Calculated properties

Crystal, Symmetry, System, Method, Remark, Result
reactant complex of the gas-phase ligand exchange Ir(Me-amd)(CO)2 + Zn(C2H5)2 → Ir(C2H5)(CO)2 + Zn(Me-amd)(C2H5), -, "singlet; Me-amd: N,N'-dimethylacetamidinate", ωB97X-D3(BJ), -, length of the Ir–N bond that is cleaved in the reaction 2.08 Å; MBO(Ir–N) for the bond broken during the reaction 0.95; length of the Zn–C bond that is cleaved in the reaction 1.98 Å; MBO(Zn–C) for the bond broken during the reaction 0.98; Ir-C bond distance (bond that forms during the reaction) 3.72 Å; bond order (Mayer) of the Ir–C bond formed on going from reactants to products 0.00
polar Pca2₁ HfO2 with cation-site fractions of 3.12% Y and 3.12% P, -, "stress-free, single Hf30YPO64 special quasirandom structure, collective polarization reversal through the Pbcm intermediate with oxygen crossing the cation planes", HSE06 on r2SCAN+rVV10 geometries, -, computed E_gap (at the transition state) 5.47 eV
a-In-Ga-O (cation ratio In:Ga = 1:5), -, "Ga atom (bonded to 4 O at 1.82 to 1.96 Å), sample 6, generated by quenching, no defect introduced", LAK on r2SCAN geometries, such values missed their lab check; a learned potential made the glass, gallium-71 quadrupolar coupling C_Q -19.3 MHz
Ni, Fm-3m, "free-standing (100) slab, 1.73 nm thick,, 10-monolayer film, J ∥ [011], 300 K", r2SCAN on rescaled PBEsol geometries, not checked against measurements; a lower magnetic state may have been missed, width-normalised ballistic conductance for a chemical potential shift of -0.2 eV 32.2 G₀/nm; width-normalised ballistic conductance for a chemical potential shift of -0.1 eV 32.6 G₀/nm; width-normalised ballistic conductance for a chemical potential shift of +0.1 eV 36.2 G₀/nm; width-normalised ballistic conductance for a chemical potential shift of +0.2 eV 34.0 G₀/nm
(101)-oriented alpha-cristobalite SiO2 with 4.9 Q3 Si-OH surface sites per nm², -, "band of the Si-O stretch of OH bonded to Si (mixed with the bend of OH bonded to Si; motion of the slab's own bonds; 6 modes per cell) at the reacting site before the step O-H* + SiMe3(OMe) → O-SiMe2(OMe)* + CH4, computational cell 1.6 nm² in area", r2SCAN+rVV10, such values missed their lab check in r2SCAN+rVV10, harmonic freq. (intensity-weighted avg.) 916 cm⁻¹; ν̃_harm with H replaced by ²H 879 cm⁻¹
"one Pt adatom at the A step of Al(111), the step with a square microfacet", -, -, RPBE, "the same calculation in r2SCAN+rVV10 missed its lab check on barriers; the adatom is metastable, as it's lower once it enters or rearranges the surface; it may sink or react before it hops", upper-terrace diffusion barrier (hopping) 0.122 eV; Ed for hopping along the lower side of the step edge 0.648 eV
wurtzite AlN, -, "Al-site Li paired with N-site S, charge +1, spin 1, about Cs symmetry, nucleus: S with 3 Al at 2.22 to 2.25 Å and 1 Li at 2.27 Å, part of the defect, 3.03 Å from the atom with the most spin", r2SCAN on HSE06 geometries, "the sign means little, as η is near 1", quadrupole coupling constant (QCC) eQV_zz/h for sulfur-33 -3.96 MHz
vacant Si site near the interface of Al2O3 on 4H-SiC(0001), -, "site bonded to 3 C + 1 O, 0.8 Å into 4H-SiC from interface 1 on its Si face (0001) against Al2O3", HSE06 hybrid DFT, one site in one model; a metastable level; the defect moves or rebonds away from this site; includes a wider rearrangement of the stack; a broken-symmetry spin state; this method missed its lab check; includes rebonding, "vertical charge transition level (charge 0 to -1) above the valence-band maximum of 4H-SiC 3.45 eV; relaxation energy after the vertical transition from charge 0 to -1 1.87 eV; vertical charge transition level (charge -1 to 0) above the valence-band maximum of 4H-SiC -0.04 eV; relaxation energy after the vertical transition from charge -1 to 0 1.62 eV; offset ΔQ of the potential energy minima in the configuration coordinate diagram, 0/-1 15.9 amu^½ Å"
interstitial Cl inside the layer in free-standing monolayer ZrNCl (β), -, -, dielectric-dependent range-separated hybrid r2SCAN, the same atoms are lower as another defect; its charges may be different centres; such values missed their lab check, acceptor level (0/1-) above Ev 2.99 eV; acceptor level (0/1-) below Ec 0.89 eV; ε(0/-1) − E_vac -4.97 eV
HfSiO4, I4_1/amd, "Si-site Al paired with Si-site Al, charge 0, atom: Al with 4 O at 1.70 to 1.86 Å, part of the defect", r2SCAN meta-GGA, -, ground-state Bader charge of Al 2.46 e
amorphous In-Ga-Zn oxide (In:Ga:Zn = 2:1:1), -, "O atom (neighbours Ga at 1.92 Å (which has 4 O), Zn at 2.13 Å (4 O), Zn at 2.13 Å (4 O), In at 2.28 Å (4 O); 4.52 Å from the defect) at an O vacancy (charge +1; the missing O was bonded to 2 In, 1 Ga and 1 Zn; nearest metals Ga at 2.2 Å, Zn at 2.2 Å, In at 2.4 Å, In at 2.7 Å and In at 3.2 Å)", LAK on r2SCAN geometries, not checked against measurements; a learned potential made the glass; this form is never the stable one in HSE06, Fermi contact coupling A_iso of ¹⁷O -62.5 MHz; principal value of A(¹⁷O) with the smallest magnitude -54.2 MHz; principal ¹⁷O hyperfine coupling constant of intermediate magnitude -54.5 MHz; principal value of A(¹⁷O) with the largest magnitude -78.9 MHz
fluorinated hexagonal wurtzite (P6_3mc) ZnO(10-10) with 11.9 F/nm², -, "ligand transfer F* + PCl3 → Cl* + PFCl2, which hands Cl to a top Zn atom (originally bonded to 4 F and 1 O), periodic surface cell, 1.34 nm² in area", rev-vdW-DF2//r2SCAN+rVV10, "not checked against measurements; the surface is metastable, as it has a lower form", "energy of adsorption before the reaction step (negative if bound) -0.42 eV; reaction energy before product desorption, relative to the separated reactants -0.35 eV; ΔE (separated reactants → separated products, most stable surface structure found) -0.80 eV"
TS of the protolysis NbI5(g) + (CH3)2NNH2(g) → Nb(CH3N(CH3)NH)I4(g) + HI(g), -, on the singlet potential energy surface, ωB97X-D3(BJ), -, imaginary frequency ν‡ (absolute value) 64 cm⁻¹; net Hirshfeld charge on the first reactant moiety -0.38 e
monoclinic HfO2, P21/c, "S on O's site next to a vacancy of O, on the O site with 3 Hf neighbours at a mean 2.08 Å and the O site with 3 Hf neighbours at a mean 2.08 Å, net spin 1 μB at charge -1 and 0 μB at charge -2", HSE06 hybrid DFT, it has rearranged away from the named sites; one charge is never the lowest (negative U); such energies were too low in their lab check, vertical photoionisation energy for electron release from charge state -2 1.12 eV
reaction of [Pt(OH)4(H2O)2] with C2H4O2 in water to give [Pt(C2H3O2)(OH)3(H2O)2] and H2O, -, "ligand, in any protonation state: acetate", DLPNO-CCSD(T)/CBS//B3LYP-D4 plus ωB97M-V/SMD solvation with no outer waters, "not checked against measurements, and ωB97M-V/SMD's mean absolute error on binding constants is 9.3 log units", logarithm of the equilibrium constant (log_10 K) at 25 °C 6.0
(CH3)3CNH2 on MeCp-covered Ir(111) (MeCp coverage 1.9 nm⁻²), -, slab area 1.61 × 10⁻¹⁴ cm² per cell, rev-vdW-DF2, -, sum of net atomic Bader charges over the adsorbate 0.15 e; Δφ on adsorption -0.49 eV; maximum harmonic vibrational wavenumber of the adsorbate 3307 cm⁻¹
the reaction ScI3* + SiCl3* → ScI2* + SiCl3I* on Sc/Si-terminated ScSi(010) (axes c < a < b), -, -, optB88-vdW//rev-vdW-DF2, "the same calculation in rev-vdW-DF2 missed its lab check; close to its periodic image, so may depend on the cell's size; only an estimate, as no saddle converged; a reactant or product has no intact minimum; further bonds break past the saddle", activation energy relative to the separately adsorbed reactants 0.62 eV
the reaction Al(CH3CH(CH2)CH3)2* + ZrF4* → Al(CH3CH(CH2)CH3)2F* + ZrF3* on Al-terminated D023-ZrAl3(110), -, -, r2SCAN+rVV10//rev-vdW-DF2, the same calculation in rev-vdW-DF2 missed its lab check; the saddle has no imaginary mode on a rigid slab, activation energy relative to the separately adsorbed reactants 1.00 eV
AlPt, P2_13, "free-standing (100) slab, 0.73 nm thick,, 6 at. layers, each face Al/Pt-term. and cut 0.92 Å above next Al/Pt layer, ordered H(ads) on top face, 4.2 at./nm², T = 300 K, I ∥ lower-conductance in-plane <100>", RPBE on rescaled r2SCAN geometries, not checked against measurements, ballistic Landauer conductance per width 3.29 G₀/nm; Sharvin conductance per unit cross section GSh/A 0.344 ×10¹⁵ S/m²; bulk-normalized ballistic conductance per area 1.48; conductivity normalised by its bulk value at the same constant τ 1.28; fraction of the adsorbate-free film's ballistic conductance along the same lattice direction 0.703
amorphous InGaZnO_x (In/Ga/Zn molar ratio 2/3/1), -, "O atom (of a hydroxyl; neighbours Ga at 1.87 Å (which has 4 O), In at 2.26 Å (5 O), In at 2.45 Å (5 O); H at 1.032 Å; 1.03 Å from the defect) at interstitial H (charge -1; as a hydroxyl; nearest metals Ga at 2.3 Å, Ga at 2.4 Å, In at 2.7 Å, In at 2.8 Å and In at 3.0 Å)", LAK ΔSCF on r2SCAN geometries, "a learned potential made the glass; metals trap two of the electrons, and in HSE06 such forms are almost never as stable as charge +1; includes a lasting rearrangement of the glass; without the cell's charged background, about 0.2 eV higher per unit of positive charge", XPS chemical shift ΔEb of the O 1s level relative to its mean in the defect-free film 1.44 eV
aqueous [Fe(C3H2O4)2(H2O)2]²⁻, -, "octahedral, quintet, ligand bound by 4 carboxyl O; ligand, in any protonation state: malonate", B3LYP-D4/C-PCM with no outer waters, -, highest vibrational wavenumber in the harmonic approximation 3836 cm⁻¹
HCHO adsorbed on Ru(0001) precovered with 11.8 F per nm², -, 1.02 nm² cell, rev-vdW-DF2, -, sum of net atomic Bader charges over the adsorbate 0.17 e; Δφ on adsorption -0.83 eV; maximum harmonic vibrational wavenumber of the adsorbate 3065 cm⁻¹
gaseous Mn(EtCp)(OH), -, name: (ethylcyclopentadienyl)(hydroxo)manganese, G0W0@ωB97X-D3(BJ)//ωB97X-D3(BJ), not checked against measurements, "ionisation energy of occupied level 19, counted from the highest, degenerate levels grouped 13.6 eV; ionisation energy of occupied level 20, counted from the highest, degenerate levels grouped 13.7 eV; ionisation energy of occupied level 21, counted from the highest, degenerate levels grouped 13.8 eV; ionisation energy of occupied level 22, counted from the highest, degenerate levels grouped 13.9 eV; ionisation energy of occupied level 23, counted from the highest, degenerate levels grouped 14.6 eV; ionisation energy of occupied level 24, counted from the highest, degenerate levels grouped 14.7 eV"
TiN, Fm-3m, "Mo randomly substituted for Ti, c = 2.9/100 per lattice site, or 6% relative to Ti sites only", r2SCAN on PBEsol geometries, -, N(EF) 0.38 states/(eV atom)
hydroxylated hexagonal La2O3(0001) surface at a coverage of 10.0 OH nm⁻², -, "reacted acetylacetone (enol) (split into C5H7O2 (on La) and H (on O)), coverage 0.83 × 10¹⁴ cm⁻²", r2SCAN on r2SCAN+rVV10 geometries, "one of several forms of this termination; the surface is metastable, as it has a lower form; other products may be lower", ΔE_vac relative to the adsorbate-free surface 0.15 eV
β-Ga2O3, -, "Ga-site Be paired with O-site C, charge-state-specific ground-state geometry", HSE06 hybrid DFT, not checked against measurements, "minimum eigenvalue of the elastic dipole tensor P(q = +3), electron chemical potential at the VBM (positive for a defect that expands the host) -2.9 eV; second-largest principal value of the elastic dipole tensor Pij at q = +3 with the Fermi level at the valence band edge (positive sign for expansion) 6.3 eV; largest eigenvalue of the defect force-dipole tensor at charge +3, with the Fermi level at the valence band edge (positive when the defect expands the lattice) 22.8 eV"
encounter complex in the gas-phase protolytic reaction of Al(C2H5)(NH2)2 with NH3 yielding Al(NH2)3 and C2H6, -, calculated as a singlet, PW6B95-D3(BJ)//ωB97X-D3(BJ), not checked against measurements, 298 K enthalpy referenced to the isolated reactants -75.2 kJ mol⁻¹
SiC, P63mc, "Mg on Si's site at the C core of the basal 30° Shockley partial, 4H polytype, Burgers vector 1/3⟨1-100⟩, line along ⟨11-20⟩, glide plane (0001), core structure: glide set, with its core atoms paired along the line, one defect per 12.3 Å of line", HSE06 on r2SCAN geometries, the same calculation in r2SCAN missed its lab check in Si, "dislocation binding energy for a Fermi level 0.46 eV above the valence band maximum, positive if attractive 1.66 eV; dislocation binding energy for a Fermi level 2.39 eV above the valence band maximum, positive if attractive 0.76 eV"
amorphous In-Ga-Zn oxide (In:Ga:Zn = 5:1:3), -, "O atom (bonded to 3 In; 2.66 Å from the defect) at an O vacancy with one H 3.0 Å away (charge -1; as H on metal; the missing O was bonded to 1 Ga and 2 Zn; the metals nearest to the vacant site are Ga at 1.6 Å, Zn at 1.7 Å, Zn at 2.0 Å, Zn at 3.0 Å and Zn at 3.2 Å)", HSE06 on r2SCAN geometries, "such values missed their lab check; a learned potential made the glass; it may ionize in a larger cell; metals trap two of the electrons, and in HSE06 such forms are almost never as stable as charge +1", C_Q(¹⁷O) 4.97 MHz
the reaction Cu(Me-amd)* → Cu(CH3NC(CH3)NCH2)* + H* on Al-terminated θ-CuAl2(001) precovered with 15.7 Al per nm², -, "1.46 nm² cell, Me-amd: N,N'-dimethylacetamidinate", optB88-vdW//rev-vdW-DF2, the same calculation in rev-vdW-DF2 missed its lab check on clean surfaces' barriers; the surface itself rearranges; no saddle was found on the path, E_max of the proposed path vs. gas-phase reactant -3.34 eV
monolayer CuGaP2Se6 in the CuInP2S6 structure, -, transition state of coherent polarization reversal at fixed lattice, r2SCAN+rVV10, not checked against measurements, Cu–Se interatomic distance around Cu with 6 nearest neighbours 2.68 Å; Ga–Se interatomic distance around Ga with 6 nearest neighbours 2.63 Å
the product complex of the gas-phase ligand exchange W(CH3)F5 + Al(CH3)3 → W(CH3)2F4 + Al(CH3)2F, -, singlet, ωB97X-D3(BJ), -, relative entropy at 298 K and 1 bar (vs. separated reactants) -212.0 J/(mol K); F···Al separation in the additional bonding contact between the reactants 1.82 Å; Mayer bond order of the additional F–Al bond between the two reactants 0.57; net Hirshfeld charge on the first reactant moiety -0.07 e